Simulation summary

* Ag2CdSiSe4 in #121: r2SCAN meta-GGA volumetric mass density 5.43 g cm⁻³, energy above the convex hull of competing phases 17 meV atom⁻¹, cohesive energy per atom 3.14 eV/atom
* cubic CaZrF6 in Fm-3m: HSE06 hybrid DFT calculated min. direct gap 9.26 eV, calculated E_g^SOC 9.22 eV
* TbNi6Ge4 in #166: r²SCAN, Reuss's bound at 300 K Reuss bulk modulus K_R at room temperature (r2SCAN) 138.9 GPa
* ScNiCu in #63: r2SCAN meta-GGA ħω_p (r²SCAN) 4.33 eV, r2SCAN resistivity of a square wire of width 8 nm at room temperature 28.9 uOhm cm, phonon-limited resistivity at 77 K from the Ziman formula (r2SCAN) 3.14 uOhm cm, electron transport lifetime τ_tr at room temperature (Drude model, r2SCAN) 12.8 fs, r2SCAN phonon-limited TCR at room temperature 0.363 % per K, maximum-to-minimum directional resistivity ratio 1.46
* TbZnSbO in #129: HSE06 hybrid DFT (remark: 4f levels left out) calculated bandgap 0.82 eV
* (111) Cu2InBSe4 surface in #121: r2SCAN meta-GGA (remark: may be polar) E_surf 0.44 J/m2
* Cu4ZrTe4 in #215, temperature: 300: r2SCAN meta-GGA lattice thermal conductivity along the most conductive direction at room temperature (BTE, r2SCAN) 3.58 W/m·K, mean κ_lat at room temperature with no phonon–isotope scattering (r2SCAN phonon BTE) 3.61 W/m·K, relative weight of four-phonon processes in the scattering of heat-conducting phonons at room temperature (r2SCAN Boltzmann transport) 11.0 %, cutoff MFP giving half of the total lattice thermal conductivity at room temperature by the BTE with the r2SCAN meta-GGA 85.4 nm, BTE-calculated LTC along the a axis at room temperature using r2SCAN 3.58 W/m·K, b-axis κ_l at room temperature obtained by solving the BTE with the r²SCAN functional 3.58 W/m·K
* Ba3Y4O9 in #155: r2SCAN meta-GGA atomic volume 17.1 A^3/atom
* Y5GaTe5 in C2/m: HSE06 hybrid DFT calculated bandgap 0.00 eV
* LiMnVF6 in #150: r²SCAN+U min ω_opt(Γ) 92 cm^-1
* InF3 in #167: r2SCAN meta-GGA bulk modulus B_0 20 GPa
* Hf2GaSb3 in #115: r²SCAN, with independent particles thin-film extinction coefficient (k) at λ = 365 nm 2.76, thin-film refractive index (n) at λ = 365 nm 3.64
* ReNi2 in Immm, (013) surface, no spin: r2SCAN meta-GGA E_surf 2.81 J/m2
* CaHgO2 in #166, compare: mixture: RPBE GGA-RPBE atomic volume 18.80 A^3/atom, RPBE formation energy -1.583 eV/atom
* HfPd5 in #65: phonons alone in r²SCAN, at 300 K electron mean free path λ at room temperature (r2SCAN) 29.9 nm
* La3InTe6 in #2: r²SCAN+rVV10 volumetric mass density 6.27 g cm⁻³, energy above the convex hull of competing phases 53 meV atom⁻¹, cohesive energy per atom 4.51 eV/atom
* SbSiTe3 in #148, temperature: 300, bands: hse06, carriers: electrons, doping: 19: r²SCAN's bands fitted to HSE06's (without spin-orbit coupling) E_g (HSE06) of the input bands 0.92 eV
* CuRuO4 in Pnc2: vdW-DF-cx formation energy from the elements -0.82 eV/atom
* Ga4Al2O9 in #165: HSE06 hybrid DFT net magnetic moment μ 0.00 Bohr magnetons per atom
* Dy2Rh3In in #164: phonons alone in r²SCAN, at 300 K electron λ_mfp (300 K, r2SCAN, any SOC correction applied) 16.4 nm, phonon-limited electrical resistivity at room temperature (r2SCAN, including any spin-orbit correction) 16.91 uOhm cm
* (001) Y2SiTe surface in #141: r²SCAN+rVV10 E_surf 0.83 J/m2
* ordered Cd0.75Zn0.25Se in #215: HSEsol ε_s 9.3
* GeMoO4 in #109, temperature: 300, mass of: Ge, mass: 28.0: Boltzmann equation in r²SCAN, with Ge's mass set to 28 (remark: without scattering by electrons or spins) κ_L along b at room temperature (r2SCAN, phonon BTE, modified mass for one element) 19.42 W/m·K, r²SCAN Boltzmann transport lattice thermal conductivity κ_lat along c at room temperature with an artificial mass for one element 24.88 W/m·K
* Ba2Zn7F18 in P-1: HSE06 hybrid DFT calculated min. direct gap 6.78 eV